Calculated properties

Fe2InO4 (C2/m) by r2SCAN meta-GGA -> potential well depth ΔE of the polar state 0.0 meV per atom, polarization switching barrier 0.0 meV per atom
Pb2DyTaO6 (C2) by PBEsol, an upper bound -> potential well depth ΔE of the polar state 3.0 meV per atom, polarization switching barrier 3.0 meV per atom
ScAl3C3 (P63/mmc) by r²SCAN, an upper bound -> potential well depth ΔE of the polar state 0.0 meV per atom, polarization switching barrier 0.0 meV per atom
WSeBr4 (I4) by r²SCAN+D4 -> potential well depth ΔE of the polar state 152.5 meV per atom, polarization switching barrier 152.5 meV per atom
NbI4Br (Pmmn) by r²SCAN+rVV10 -> potential well depth ΔE of the polar state 0.0 meV per atom, polarization switching barrier 0.0 meV per atom
AlO(OH) (Pmn21) by r²SCAN+rVV10 -> potential well depth ΔE of the polar state 12.9 meV per atom, polarization switching barrier 12.9 meV per atom
GeF3 (P-1) by r²SCAN, an upper bound -> potential well depth ΔE of the polar state 0.0 meV per atom, polarization switching barrier 0.0 meV per atom
Na3YF6 (R3) by LDA, an upper bound -> potential well depth ΔE of the polar state 10.2 meV per atom, polarization switching barrier 37.0 meV per atom